Calculated properties

At the HSE06 ΔSCF on r²SCAN+rVV10 geometries level, a surface Hf atom (bonded to 6 O, and to Cl of the adsorbate; 1.8 Å below the adsorbate-free surface's top heavy atom; one of 2 alike) beside intact adsorbed Si(nPr)Cl3 on hydroxylated monoclinic HfO2(-111), with 2.3 terminal OH and 2.3 bridging OH per nm² (coverage 0.76 per nm²) (remark: its lab check passed, but had no case like this; at best metastable, as a reacted form is lower; less sure for a transition metal in a compound) shows a Hf 4f7/2 binding energy shift relative to the substrate peak of 0.07 eV.